compound & space group & method & calculated energy gap [eV] \\
\hline
VCdBr$_{4}$ & P2/m & DFT-HSE06 & 3.1 \\